Simulation summary

4H-silicon carbide in P6_3mc, Mg_Si-C_Si pair, 4H polytype, charge 0, spin 1, on the hexagonal site of Si and the quasi-cubic site of Si, about C1 symmetry, nucleus: Si with 4 C at 1.86 to 1.89 Å, 1.86 Å from the atom with the most spin
functional: DD-PBE0 on HSE06 geometries
remark: the ground state is unsure; the isotropic part lacks core polarization
²⁹Si isotropic hf coupling (Axx + Ayy + Azz)/3: 15.0 MHz
²⁹Si anisotropic hyperfine parameter b (with A∥ = a + 2b): 0.31 MHz

silicon, Cr_i-Au_Si pair, charge +1, spin 1, about C3v symmetry, nucleus: Si with 4 Si at 2.34 to 2.41 Å and 1 Cr at 2.50 Å, 2.5 Å from the atom with the most spin, mean of 3 alike
functional: HSE06
remark: may be spin-contaminated; the isotropic part lacks core polarization
²⁹Si isotropic hf coupling (Axx + Ayy + Azz)/3: 20.9 MHz
²⁹Si anisotropic hyperfine parameter b (with A∥ = a + 2b): 2.58 MHz

α-quartz silicon dioxide, Zr_Si-F_O pair, charge 0, spin 1/2, about C1 symmetry, nucleus: Si with 3 O at 1.61 to 1.62 Å and 1 F at 1.69 Å, 3.01 Å from the atom with the most spin
functional: HSE06
remark: this charge is never the stable one; the isotropic part lacks core polarization
²⁹Si isotropic hf coupling (Axx + Ayy + Azz)/3: -116 MHz
²⁹Si anisotropic hyperfine parameter b (with A∥ = a + 2b): -12.0 MHz